When an excess Mo atom in non-crystalline TiSi2O6 (Fermi level at mid-gap) is calculated with PBEsol on r2SCAN geometries (remark: not checked against measurements; a learned potential made the glass; a higher charge may be more stable; an electronic state is unsure), the minimum-energy charge state q is 2 e.
When NaCl-type AlN with silicon substituting for 8.33% of the cations and carbon for 8.33% of the anions (stress-free, one quasi-random Al44Si4C4N44 cell) is calculated with r2SCAN+rVV10 (remark: not checked against measurements), the unit-cell parameter a is 4.038 Å.
We ran r2SCAN+rVV10 on a single Pd adatom on Pt(100) and found that its d_min(adatom–Pt) at the saddle point of the lowest-energy hopping path is 2.49 Å, its transition-state height above the clean surface's topmost atom, for the lowest-barrier hop is 1.94 Å, its q_Bader at the saddle point of the easiest hop is 0.15 e and its absolute value of the Hirshfeld-projected spin moment on the adatom, easiest-hop TS is 0.00 μB.
We ran DD-PBE0 on HSE06 geometries on a Ge_Al-Y_Al pair in aluminum nitride (charge 0, spin 1/2, about C1 symmetry, nucleus: Ge with 4 N at 1.91 to 1.96 Å, part of the defect and with the most spin) (remark: this charge is never the stable one; the isotropic part lacks core polarization) and found that its a_iso(⁷³Ge) is -261 MHz and its ⁷³Ge dipolar hyperfine constant T (A∥ = a_iso + 2T) is -10.6 MHz.
When Mo(211) + 2.1 Br/nm² (adsorbed on the bare surface) (0.97 nm² cell) is calculated with r2SCAN+rVV10 (remark: from a provisional projection; its electronic state is in doubt; r2SCAN+rVV10's magnetism here may be an artefact), the average back-bond ICOHP to Mo before surface modification (bonds that stay intact, surface Mo that receives 1 added Br) is -2.58 eV and the avg. ICOHP (Mo–Mo back bonds, intact), after modification, surface Mo bound to 1 added Br is -2.43 eV.
We ran PBEsol ΔSCF on r2SCAN+rVV10 geometries on a C atom (bonded to 3 H and C) of intact adsorbed EtSH on HfO2(001) (monoclinic, fluorinated, bridging F: 7.6 nm⁻²) (coverage 0.95 per nm²) (remark: not checked against measurements; one of several forms of this termination; the surface is metastable, as it has a lower form) and found that its C 1s core-electron binding energy shift (ΔCEBE) from C bonded to 3 H and C in an isolated EtSH molecule is -0.25 eV.
We ran rev-vdW-DF2 on adsorbed NiCl on the Si-terminated (111) surface of NiSi2 at a preadsorbed Si coverage of 15.6 atoms nm⁻² (1.15 nm² cell) (remark: an adsorbed state may be short-lived) and found that its q_ads (Bader) is -0.95 e, its adsorption-induced work function change is 0.06 eV and its wavenumber of the stiffest harmonic adsorbate mode is 281 cm^-1.
We ran optB88-vdW//rev-vdW-DF2 on the surface reaction Hf(NH3)Br4_ads → Hf(NH2)Br4_ads + H_ads on HfN(100), Hf/N termination (remark: this method puts whole depositions too far uphill) and found that its reaction energy for separately adsorbed reactants and products is -0.64 eV.
When the gas-phase dissociative ionization e⁻ + Me2NNH2 → NMe2⁺ (rearranged) + NH2 + 2 e⁻ (parent molecule: 1,1-dimethylhydrazine) is calculated with B2GP-PLYP-D3(BJ)//ωB97X-D3(BJ) (remark: this method's mean absolute error is over its lab check's limit), the thermodynamic energy threshold E_thr at 0 K is 8.22 eV.
We ran r2SCAN on iridium monosilicide (Pnma) (MnP-type structure, axes b < a < c, in shear on (001) along [010], other stresses relaxed) and found that its modulus of rigidity at low strain is 133 GPa.
When the reaction Ir(cod)(Cp)* → Ir(Cp)* + cod* on Ir(211) precovered with 7.7 O per nm² (1.82 nm² cell, cod: 1,5-cyclooctadiene) is calculated with rev-vdW-DF2, the TS Ir···C distance (bond cleavage) is 2.89 Å, the magnitude of the imaginary vibrational wavenumber at the saddle point, slab kept rigid is 55 cm^-1, the total net Bader charge of the adsorbed species in the TS geometry is 1.16 e and the zero-point vibrational energy correction to the forward reaction barrier is -0.01 eV.
When La on Al's site next to interstitial O in alpha-Al2O3 (R-3c) (charge 0, C1 symmetry) is calculated with PBEsol at r2SCAN's lattice, the O-O bond distance at the defect site is 1.430 Å.